Hf-substituted R3m InGaZnO4 (In-site fraction 6.25%, dopant density 7.7×10²⁰ cm⁻³) (crystal with Ga and Zn in separate layers, periodic array of neutral dopants, at the undoped r2SCAN lattice, site symmetry 3m) was studied in r2SCAN (remark: not checked against measurements; another form is close in energy, and other methods may prefer it), where its ⟨d_NN⟩ around Hf equals 2.103 Å, its shortest distance from Hf to an atom in its first coordination shell equals 2.103 Å, its max. Hf NN distance equals 2.104 Å, its off-centre displacement of hafnium equals 0.07 Å, its average bond length of the replaced host atom before doping equals 2.188 Å and its average relative change in lattice parameter for an unconstrained cell equals 0.093 %.